Calculated properties

Calculations on neutral V(Te) (next to 3 Sc) in ScGe₂SbTe₅ (space group #156) (supercell of 36 atoms) with DFT (LDA) yield a M_tot per cell of 0.000 μ_B and a maximum site-projected spin moment of 0.000 μ_B.
With DFT-PBEsol, we obtain for the (100) surface plane of vanadium(IV) oxide(B) (slab thickness = 11.5 Å) (remark: doubtful: it includes the strain energy of another functional's geometry) a surface energy γ of 0.89 J/m^2.
Calculations on AlGaIn₂S₆ (space group #146) with PET-OMat-S+D3(BJ) (machine-learned potential) yield an incompressibility of 81 GPa.
Calculations on the (010) surface of SrCa3O4 (space group C2/m) (6.9 Å film) with PBE+D3 yield an electron affinity χ of 1.26 eV.
With revTPSS, we obtain for the (111) surface plane of fluorite cadmium difluoride (slab thickness = 12.5 Å) an ionization energy of 8.20 eV. In experiments on CdF2 (Fm-3m), the ionisation energy is 11.7 eV (photoemission threshold, UPS).
With PET-OMat-S (machine-learned potential), we obtain for Hf(Na) in NaBaP₆ (space group #8) (1/4 substitution) a ΔE_sub of -0.32 eV.
Calculations on lithium indate (space group #166) with PBE+U yield a volume of 11.3 A^3/atom.
Calculations on Bi(Se) (site 2 of 3) in ordered InSe₀.₇₅S₀.₂₅ (space group #156) (x_Bi = 8.33%) with optB86b-vdW (remark: doubtful: the moment doesn't fit the electron count, so bands are partly filled on this k-mesh) yield a M_tot per cell of 0.556 μ_B and a maximum site-projected spin moment of 0.223 μ_B.
With DFT-PBEsol, we obtain for PbGe₉ (space group #8) a volume of 24.5 A^3/atom.
Calculations on the (112̄0) surface plane of Ag₂BaS₂ (space group #164) (slab thickness = 8.8 Å) with PBE+D3 yield an ionization energy of 3.95 eV.
With DFT-PBEsol, we obtain for Pt(Fe) in Fe₂KAs₂ (space group #139) (1/10 substitution) (remark: doubtful) a M_tot per cell of 2.527 μ_B.
Calculations on neutral In(Y) in InSc₂YN₄ (space group #160) (32-atom supercell, elemental reference states) with DFT (LDA) (remark: doubtful: it includes the strain energy of another functional's geometry) yield an energy of formation of 4.12 eV.